Computed values

At the r2SCAN+rVV10 level, w-Al0.75Sc0.25N:Ga with Ga at 16.7% of cation sites (film orientation (0001), +3% biaxial strain, Al28Sc12Ga8N48 simulation cell, one quasi-random structure) shows a Bader charge of Al (average) of 2.49 e, a Bader charge of Ga (average) of 1.64 e, a Bader charge of Sc (average) of 1.90 e and a Bader charge of N (average) of -2.20 e.
According to HSE06 ΔSCF on r2SCAN+rVV10 geometries, a surface O atom (bonded to 2 W; 2.2 Å below the surface's top heavy atom; one of 8 alike) of bare m-WO3(001) surface (remark: its lab check passed, but had no case like this) has an O 1s CEBE (vs. vacuum, calibrated to one measured line) of 537.08 eV and an O 1s core-level shift with respect to the substrate line of 0.10 eV.
At the ωB97M-V//ωB97X-D3(BJ) level, the reaction MoSCl3⁺(g) → MoCl3⁺(g) + S(g) (remark: not checked against measurements) shows a dissociation energy at 0 K of 4.49 eV.
At the HISS level, substitutional F at the O site in low-density amorphous InGaZnO4 (ρ = 5.53 g/cm³) (remark: a learned potential made the glass; not checked against measurements; some of its traps are shallow in r2SCAN, and may ionise in a larger cell) shows a site-to-site standard deviation of the +1/-1 thermodynamic transition level of 0.29 eV.
At the r2SCAN level, O interstitial in 2:1:2 (In:Ga:Zn) amorphous In-Ga-Zn oxide (site with a peroxide configuration at q = 0, O–Ga and O–In bonds of 2.05 and 2.24 Å on one O and 1.91 and 2.21 Å on the other, respectively) (remark: a learned potential made the glass; not checked against measurements, and a related check on crystals missed; a single hole may be bound too weakly; one site in one model) shows a defect correlation energy U_eff of -0.03 eV.
At the rev-vdW-DF2 level, CH2NH(a) → CHNH(a) + H(a) on the Ru(10-15) facet shows a dTS(C-H), breaking bond of 1.41 Å, an absolute value of the transition-state imaginary frequency, frozen slab of 652 cm⁻¹, a q_Bader(ads) at the TS of -0.60 e and a ZPE correction to Ea,fwd of -0.16 eV.
At the HSE06 level, a Ru interstitial (Ru_i) in monoclinic As2Se3 shows a nearest-neighbor Ru-Se distance (charge state +2) of 2.50 Å, a nearest-neighbor Ru-Se distance (charge state +1) of 2.48 Å, a nearest-neighbor Ru-Se distance (charge state 0) of 2.34 Å and a nearest-neighbor Ru-As distance (charge state -2) of 2.32 Å.
At the rev-vdW-DF2 level, As in place of one W atom 4.6 Å below the W(100) surface (remark: this method missed its lab check on pure metals) shows a substitution energy of As for W (As referenced to gas-phase AsH3 minus 3/2 H2, W to solid W) of 1.26 eV.